Computed values

BAs (space group F-43m), under a constant hydrostatic pressure of 4 GPa, in tension along [100], other stresses relaxed, stress and strain counted from the hydrostatic state; r²SCAN; effective elastic modulus of the slowest sound wave at tensile strain ε = 27.5% 7.2 GPa
the reaction Sc(Me-amd)Cp2* → Sc(Me-amd)(Cp)* + (Cp)* on Sc/Si-terminated ScSi(010) (axes c < a < b), Me-amd: N,N'-dimethylacetamidinate; rev-vdW-DF2 (remark: this method missed its lab check; an adsorbate's ring lies on the surface, and has nearly left its metal); forward barrier Ea,fwd, referenced to the adsorbed reactant 0.10 eV
t-zirconia, aluminum incorporated on the zirconium sublattice (AlZr); HSE06 (remark: the host's gap may be too narrow; not checked against measurements); (3+/+) charge transition level above the VBM 1.53 eV; (3+/+) charge transition level below the CBM 4.18 eV; (+/-) charge transition level above the VBM 1.56 eV; (+/-) charge transition level below the CBM 4.14 eV
niobium disilicide (NbSi2) (space group P6222), C40-type, sheared along [0001] on the (11-20) plane, remaining stresses relaxed to zero; r²SCAN (remark: not checked against measurements; approximate; only a few wavevectors were tested); ideal strength (true stress, limited by elastic instability) 23.8 GPa; shear strain (engineering) at the first loss of stability 20.8 %
amorphous Ga-Zn oxide (Ga:Zn = 2:1), Ga atom (bonded to 4 O; 3.41 Å from the defect) at an O vacancy holding two H (charge +2; as one H on metal and a hydroxyl; the missing O was bonded to 2 Ga and 1 Zn; nearest metals Zn at 1.7 Å, Ga at 1.8 Å, Ga at 3.1 Å, Ga at 3.3 Å and Ga at 3.3 Å); r²SCAN (remark: not checked against measurements; a learned potential made the glass; includes a lasting rearrangement of the glass; without the cell's charged background, about 0.2 eV higher per unit of positive charge; with the core hole its sign may differ); initial-state contribution to the Ga 1s binding energy shift from the average over Ga atoms in the defect-free film 0.31 eV; initial-state chemical shift of the Ga 1s XPS binding energy from the same atom's defect-free value -0.09 eV
gallium antimonide (GaSb) (space group F-43m), Cu_i at the 90° Sb-core Shockley partial, Burgers vector 1/6⟨112⟩, line along ⟨110⟩, glide plane (111), core structure: glide set, with the double-period reconstruction, one defect per 17.3 Å of line; HSE06 on r2SCAN geometries (remark: not checked against measurements; includes the potential of a charged line, which depends on the cell; an electronic state is unsure); -1/-3 charge-state transition energy at the dislocation core, referenced to the bulk valence band edge 0.39 eV
α-In2Se3-structured bilayer Ga2Te3 with cation coordination 4-6-6-4 and site sequence AbBcA BaCcB from bottom to top, stacking listed bottom to top, anions in uppercase; r2SCAN+rVV10 (remark: not checked against measurements; a layer's own planes slip at some shifts, so it may keep its form only by symmetry); VBM vs. upper vacuum level (at 0.30 of Γ→M) -4.424 eV; VBM weight on layer 1 from the bottom 78 %; VBM weight on layer 2 from the bottom 22 %; energy of the conduction band bottom at 0.91 of the Γ-to-M distance, measured from the vacuum level above -4.178 eV; CBM weight on layer 1 from the bottom 30 %; CBM weight on layer 2 from the bottom 70 %
dissociation of adsorbed MoOF4 into adsorbed MoF4 and O on NH-precovered Mo(110) (10.7 NH per nm²), in-plane cell area 1.12 nm²; harmonic transition-state theory on rev-vdW-DF2 (remark: this method missed its lab check on clean surfaces' barriers; the barrier may be too high, as the path starts above the reactants' lowest state; the layer rearranges into a higher form than its reference, and a lower one may exist; no saddle, and the path may rise further; may be too fast, as any rise to the separated fragments isn't counted); log10 of the forward rate constant in s⁻¹ at 200 °C 2.2; log10 of the forward rate constant in s⁻¹ at 300 °C 4.1; log10 of the forward rate constant in s⁻¹ at 400 °C 5.4; decadic logarithm of the reactive sticking coefficient at 300 °C in the absence of blocking by the layer 0.0
heavily doped SiGe (F-43m) with 3.12% substitution of Si by V ([V] = 7.3×10²⁰ cm⁻³), ordered alloy, periodic dopants in charge state q = 0, undoped lattice parameters from r2SCAN; r²SCAN (remark: not checked against measurements); mean lattice strain Δa/a on cell relaxation 0.155 %; linear lattice strain per unit dopant concentration 2.11 Å3; calculated lattice-strain contribution to the doping-induced band gap change 0.007 eV
O3 adsorbed on α-cristobalite SiO2(101) with 4.9 Si-H per nm², coverage 0.61 per nm², intact; ωB97M-V//r2SCAN+rVV10 (remark: not checked against measurements; at best metastable, as a reacted form is lower in r2SCAN+rVV10); adsorbate binding energy Eb (more negative = stronger binding) -0.22 eV
aqueous oxalic acid attack breaking the In-O bond of In(OH)2(H2O)-OIn(OH)2(H2O) (In2O3 cluster model), microsolvated by 3 extra waters, 1 mol/L etchant, metal binds the entering ligand first; ωB97M-V/C-PCM//B3LYP-D4 (remark: this method missed its lab check; includes the metal's uptake of water; the metal may hold too few waters; forms with a further bridge, which can be much lower, were left out); ΔG(separated reactants → product complex) at 25 °C -127.0 kJ mol⁻¹
amorphous mixed oxide of indium, gallium and zinc in the atomic proportions 1:1:4, O atom (neighbours Zn at 1.96 Å (which has 4 O), Zn at 2.04 Å (4 O), Zn at 2.05 Å (4 O), In at 2.14 Å (5 O); 2.43 Å from the defect) at an O vacancy (charge +2; the missing O was bonded to 1 In and 3 Zn; nearest metals Zn at 1.8 Å, Zn at 2.0 Å, Zn at 2.2 Å, In at 2.4 Å and Ga at 3.5 Å); r²SCAN (remark: not checked against measurements; a learned potential made the glass; without the cell's charged background, about 0.2 eV higher per unit of positive charge; with the core hole its sign may differ); initial-state contribution to the O 1s binding energy shift from the average over O atoms in the defect-free film 0.47 eV; initial-state chemical shift of the O 1s XPS binding energy from the same atom's defect-free value 0.42 eV
clean Co(0001) surface, surface Co atom (bonded to H and 9 Co; level with the adsorbate-free surface's top heavy atom; one of 2 alike) beside the adsorbed product of the step NMe2* → MeN=CH2* + H* (earlier: NMe2 is adsorbed alone), at a coverage of 1.19/nm²; r2SCAN on r2SCAN+rVV10 geometries (remark: the product may have lower forms); Q_Bader of Co (ground state) 0.06 e; Bader charge of Co with the core hole (hole charge included) -0.06 e; ground-state local spin moment of Co 1.81 μ_B; spin moment on the cobalt atom in the core-hole final state 0.46 μ_B
breakup of surface-bound IrCl(CO)3 into adsorbed IrCl(CO)2 and CO fragments on the (111) face of iridium already carrying 3.9 C2H5 per square nanometer, in-plane cell area 1.03 nm²; RPBE//rev-vdW-DF2 (remark: the layer rearranges into a higher form than its reference, and a lower one may exist); energy of the activated complex relative to the reactant in the gas phase 0.63 eV; ΔEa,app (covered − clean), with gas-phase reference states 2.17 eV
mixed H/Cl-terminated Si(111) obtained by exchanging 7.8 H per nm² for Cl on the fully H-capped top Si atoms, one impact of a neutral 50 eV Ar atom, normal-incidence trajectory, lateral offset 1.72 Å from Cl (2.1 Å above top) and 1.72 Å from Si (at top), T = 0 K, evaluated when the force on the projectile is greatest; PBEsol on r2SCAN geometries (remark: not checked against measurements; one trajectory, not a mean); E_pot relative to the resting slab plus the isolated projectile 24.84 eV
dimolybdenum carbide (Mo2C) (space group Pbcn), Zr impurity, chemical potentials bounded by the elemental phases or spontaneous vacancy formation, competing compounds not considered; PBEsol on r2SCAN geometries (remark: the same calculation in r2SCAN missed its lab check); Mo-rich equilibrium activation enthalpy of diffusion via V_Mo, with its most stable site as the zero of energy 5.60 eV; equilibrium activation energy for diffusion by the Mo vacancy mechanism, relative to its most stable site (C-rich limit) 5.30 eV
germanium telluride (GeTe) (space group R3m), polar rhombohedral phase, (11-20)[-1101] shear, remaining stresses relaxed; r²SCAN (remark: the structure may change to another form before the highest stress); relative change in shear-plane spacing at 12.2% shear strain 11.3 %; relative change in shear-plane spacing at 14% shear strain 13.6 %
bare Cu(100), Cl atom (in Cl3Si; bonded to Si) of reacted SiCl4 (split into Cl3Si (on Cu) and Cl (on Cu)), coverage 0.99 per nm²; RPBE ΔSCF on r2SCAN+rVV10 geometries (remark: its lab check passed, but had no case like this; other products may be lower); Cl 2p3/2 BE (vs. EF, one-point calibration to experiment) 199.25 eV
amorphous In-Zn oxide (In:Zn = 5:1), O atom (neighbours Zn at 1.95 Å (which has 4 O), In at 2.14 Å (6 O), In at 2.15 Å (5 O), In at 2.47 Å (6 O)), defect-free, quenched sample 1, 1 eV broadening, energy scale calibrated to ZnO's measured peak; r2SCAN with a full core hole (remark: not checked against measurements; a learned potential made the glass); cross section at the 1st of 3 maxima in the O K-edge NEXAFS spectrum 1.05 Mb; cross section at the 2nd of 3 maxima in the O K-edge NEXAFS 0.64 Mb; O K-edge XANES intensity at the top of peak 3 of 3 (as a cross section) 0.65 Mb
SiHCl3 adsorbed on fluorinated bixbyite In2O3(111), with 3.4 bridging F per nm², coverage 0.56 per nm², reacted: split into SiCl3 (on O) and H (on F and O), 1 Si-H bond opened; rev-vdW-DF2//r2SCAN+rVV10 (remark: not checked against measurements; electrons probably enter the slab's conduction band, so it's sensitive to the cell and method; other products may be lower); adsorption energy of the reacted state relative to the gas-phase molecule (negative if exothermic) -1.94 eV
amorphous In-Ga oxide (In:Ga = 2:1), O atom (of a hydroxyl; neighbours In at 2.03 Å (which has 4 O), In at 2.17 Å (6 O); H at 0.969 Å; 0.97 Å from the defect) at interstitial H (charge +1; as a hydroxyl; nearest metals In at 2.4 Å, In at 2.4 Å, In at 3.0 Å, Ga at 3.1 Å and Ga at 3.1 Å); HSE06 on r2SCAN geometries (remark: such values missed their lab check; a learned potential made the glass); ¹⁷O C_Q 8.06 MHz; ηQ 0.57
aqueous conversion of [Mn(SO4)(H2O)5]⁺ (octahedral, quintet, ligand bound by 1 sulfuryl O) to [Mn(SO4)(H2O)4]⁺ (octahedral, quintet, ligand bound by 2 sulfuryl O), balanced by liquid water; ligand, in any protonation state: sulfate; ωB97M-V/SMD//B3LYP-D4 with no outer waters (remark: not checked against measurements); standard Gibbs free energy change at 25 °C -4.1 kJ mol⁻¹
Al3 Pd2 (space group P-3m1), oxygen–vacancy complex (O_i–V_Al), V_Al on the 1a site; r2SCAN + defect scattering theory (remark: not checked against measurements; only metastable, as the same atoms are lower as a pair); average residual resistivity per at.% over crystal directions, dilute limit 33.5 μΩ cm per at.%; a-axis residual resistivity per atomic percent in the dilute limit 27.6 μΩ cm per at.%; out-of-plane (c-axis) residual resistivity per at.%, dilute limit 45.4 μΩ cm per at.%
a parallel bilayer of GaSe sliding from AbbA BccB to AbbA CaaC stacking, under a vertical pressure of 4 GPa, sites lettered from the bottom, anions in capitals; HSE06-D3(BJ) on r2SCAN+rVV10 geometries (remark: not checked against measurements); electrostatic potential step change (top − bottom, in vacuum) 80.3 mV; half the magnitude of the change in 2D out-of-plane polarization on switching 0.355 pC/m
α-Al2O3 (space group R-3c), interstitial Ag, net spin 2 μB at charge +3 and 1 μB at charge +2; r²SCAN (remark: the same atoms are lower as another defect; such barriers missed their lab check, and real ones can be far lower); classical barrier to hole trapping by the defect in charge state +2, from configuration-coordinate curves 0.08 eV; activation barrier for capture of a hole at charge +2, Marcus model 0.08 eV
reactant complex of the gas-phase ligand exchange Ni(tmeda)Cl2 + SiH2I2 → Ni(tmeda)ClI + SiH2ClI, triplet; tmeda: tetramethylethylenediamine; PW6B95-D3(BJ)//ωB97X-D3(BJ) (ωB97X-V for some structures) (remark: not checked against measurements); enthalpy at 298 K with respect to the infinitely separated reactants -35.4 kJ mol⁻¹
Si nitride Si-N scission by HF (Si(OH)3-NH2 cluster, aqueous phase), 6 extra explicit H2O, [etchant] = 1 M, associative pathway; ωB97M-V/C-PCM//B3LYP-D4 (remark: this method missed its lab check; ωB97M-V's Si-N barriers are far below those from measured etch rates); Gibbs free energy barrier at 25 °C (largest rise from the reactants or any preceding minimum) 31.8 kJ mol⁻¹; log10 of the Eyring rate constant per bond (s⁻¹) at 25 °C and 1 M etchant 7.2
vapor-phase ligand metathesis of PtHCl(CO)2 with SiH4 giving PtH2(CO)2 and SiH3Cl; CCSD(T)//ωB97X-D3(BJ) (remark: not checked against measurements); ΔrH(298 K) -40.0 kJ mol⁻¹
nickel disilicide (NiSi2) (space group Fm-3m), tantalum incorporated on the nickel sublattice (TaNi); r²SCAN (remark: not checked against measurements); defect formation energy of dissolved Ta, chemical potentials fixed by bulk Ta and bulk Ni 3.01 eV
SiHCl2 adsorbed on Ni-terminated δ-Ni2Si(100) (axes b < a < c) precovered with 2.9 CH2CHCH2 per nm², 1.05 nm² cell; rev-vdW-DF2 (remark: this method missed its lab check on clean surfaces); formation energy (gas-phase references: HCl, SiH4, H2) -2.67 eV; adsorption energy relative to that on the clean surface (positive = destabilized) 0.71 eV
amorphous ZrO2 on amorphous Al2O3, O vacancy (charge 0; 0.1 Å into the amorphous Al2O3 from the interface; nearest its centre are Al at 1.7 Å, Zr at 2.1 Å and Zr at 2.2 Å) in a stack; PBEsol on HSE06 geometries (remark: atoms' shifts narrowly missed their lab check; one small model of the interface); defect-induced initial-state O 1s binding-energy shift for one atom 2.9 Å from the defect center (higher-valued of 2 site types at that distance) 0.05 eV; initial-state O 1s BE shift due to the defect for the atom with the lower of 2 distinct values 3.0 Å from its center -0.10 eV; defect-induced O 1s core-level binding energy shift (initial-state approximation, mean of 2 atoms at 3.0 Å from the defect centre, higher-valued of 2 groups there) 0.00 eV; initial-state contribution to the defect-induced O 1s binding-energy shift of an atom 3.2 Å from the defect's center -0.01 eV; initial-state contribution to the defect-induced O 1s binding-energy shift of an atom 3.3 Å from the defect's center -0.16 eV; defect-induced initial-state O 1s binding-energy shift averaged over 2 atoms 3.4 Å from the defect center 0.00 eV
an O vacancy in amorphous Sn-Zn oxide (Sn:Zn = 1:2), mean over 4 sites with 1 Sn + 2 Zn around the O site; HSE06 (remark: a learned potential made the glass; probably too shallow; leaves out levels buried in the valence band; some of its traps are shallow in r2SCAN, and may ionise in a larger cell); ε_def − E_CBM (occupied Kohn-Sham level), q = 0 -1.35 eV